crystal  case  method  remark  change in work function on coating [eV]
bare Cu(111)  ordered monolayer of the carboxylic acid C7H5F9O2 (R-COOH → RCOO* + ½ H2, R = 1H,1H,2H,2H-perfluorohexyl), 2.6 molecules per nm², 1 per cell  BEEF-vdW on rev-vdW-DF2 geometries  this kind of calculation missed its lab check; such changes were mostly too negative  -0.08